{"formula": "MgS2O7", "sg": "P-1", "case": "V substituting for S (4-fold site), 1 in 8", "xc": "DFT (r2SCAN)", "total spin magnetic moment of the cell [μ_B]": 1, "largest atomic spin magnetic moment [μ_B]": 0.599}